Ca2SiO4 in C2/c, (010) surface, 11.0 Å film by HSE → calculated minimum direct band gap 5.157 eV
InGa4P5(11-20) slab in R3m, no. 160, film thickness 5.9 Å by r²SCAN → calculated minimum direct band gap 0.877 eV
HfTiNi2Si2(11-20) slab in R3m, no. 160, film thickness 4.0 Å by GGA-PBEsol (remark: doubtful: the gap is so narrow that the bands may be crossed or inverted) → calculated minimum direct band gap 0.235 eV
Sn4GeS4Se6 in Cm, sheet, 1 layer by HSE06+D3(BJ) → calculated minimum direct band gap 1.357 eV, harmonic mean of the directional hole effective masses 0.332 mₑ